Computed values

[HSE06] ScGe2SbS5, sheet, -2% uniaxial strain along a shortest lattice vector (remark: doubtful): valence band maximum below the vacuum level = 6.79 eV
[LAK] WMoSe4, sheet, +1.2% uniaxial strain in its plane, at right angles to a shortest lattice vector: valence band maximum below the vacuum level = 5.37 eV
[PBE] MgSn3O4, freestanding sheet (remark: doubtful): valence band maximum below the vacuum level = 5.29 eV
[PBEsol] gallium(II) telluride (GaTe), freestanding sheet: valence band maximum below the vacuum level = 5.09 eV
[PW91] WSSe, freestanding sheet (remark: doubtful): valence band maximum below the vacuum level = 5.84 eV
[PBE] Bi2Se2Te, sheet: valence band maximum below the vacuum level = 5.97 eV
[r²SCAN] ordered MoS1.5Se0.5, freestanding sheet (remark: doubtful): valence band maximum below the vacuum level = 5.65 eV
[PBE] ordered In0.5Ga0.5Te, freestanding sheet (remark: doubtful): valence band maximum below the vacuum level = 5.35 eV